Simulation summary

gaseous InMe(acac), name: (acetylacetonato)(methyl)indium / ωB97X-D3(BJ) / distance between the central In atom and a coordinating C atom 2.178 Å / distance between the central In atom and a coordinating O atom 2.173 Å / carbon–indium–oxygen angle 105 deg / bond angle ∠(O–In–O) 85 deg
gaseous InMe(vinyl)⁻, singlet, anion of: methyl(vinyl)indium / ωB97X-D3(BJ) / distance between the central In atom and a coordinating C atom 2.286 Å / bond angle ∠(C–In–C) 93 deg
gaseous [InEtCl2]2 / PBE0-D3(BJ) / In-C internuclear separation (center-ligand) 2.140 Å / d<sub>min</sub>(In-Cl), central atom to ligand 2.325 Å / longest In–Cl distance from central atom to ligand 2.549 Å / IAO charge on the central In 0.90 e / Q<sub>Bader</sub> of the central In 1.46 e / interatomic distance between the two central atoms 3.666 Å
gaseous InMe(NMe2)2⁺, doublet, cation of: bis(dimethylamido)(methyl)indium / ωB97X-D3(BJ) / distance between the central In atom and a coordinating C atom 2.093 Å / minimum center–ligand bond length r(In–N) 1.958 Å / maximum centre-to-ligand In–N distance 2.258 Å / C-In-N bond angle (min.) 106 deg / largest ∠C–In–N 152 deg / bond angle ∠(N–In–N) 101 deg
gaseous InEt2Cl⁻, doublet, anion of: chlorodiethylindium / ωB97X-D3(BJ) / distance between the central In atom and a coordinating C atom 2.216 Å / In-Cl internuclear distance 2.516 Å / bond angle ∠(C–In–C) 113 deg / C-In-Cl bond angle (min.) 100 deg / largest ∠C–In–Cl 101 deg
gaseous InMe3(PH3), name: trimethyl(phosphine)indium / ωB97X-D3(BJ) / distance between the central In atom and a coordinating C atom 2.165 Å / In-P internuclear distance 2.794 Å / bond angle ∠(C–In–C) 119 deg / C-In-P bond angle (min.) 95 deg / largest ∠C–In–P 96 deg
gaseous InMe2(NMe3)⁺, singlet, cation of: dimethyl(trimethylamine)indium / ωB97X-D3(BJ) / distance between the central In atom and a coordinating C atom 2.101 Å / In-N internuclear distance 2.292 Å / bond angle ∠(C–In–C) 153 deg / carbon–indium–nitrogen angle 103 deg
gaseous InMe(SiMe3), name: methyl(trimethylsilyl)indium / ωB97X-D3(BJ) / distance between the central In atom and a coordinating C atom 2.177 Å / In-Si internuclear distance 2.586 Å / carbon–indium–silicon angle 122 deg
gaseous In(vinyl)2⁻, singlet, anion of: divinylindium / ωB97X-D3(BJ) / distance between the central In atom and a coordinating C atom 2.282 Å / bond angle ∠(C–In–C) 94 deg
gaseous InMe3(OMe2) / PBE0-D3(BJ) / In-C internuclear separation (center-ligand) 2.172 Å / In-O internuclear separation (center-ligand) 2.446 Å / IAO charge on the central In 0.96 e / Q<sub>Bader</sub> of the central In 1.30 e
gaseous InMeCl2, name: dichloro(methyl)indium / ωB97X-D3(BJ) / In-C internuclear distance 2.117 Å / distance between the central In atom and a coordinating Cl atom 2.313 Å / carbon–indium–chlorine angle 124 deg / bond angle ∠(Cl–In–Cl) 111 deg
gaseous InEt2(hmds), name: (bis(trimethylsilyl)amido)diethylindium (INCA-1) / ωB97X-D3(BJ) / distance between the central In atom and a coordinating C atom 2.144 Å / In-N internuclear distance 2.083 Å / bond angle ∠(C–In–C) 135 deg / carbon–indium–nitrogen angle 112 deg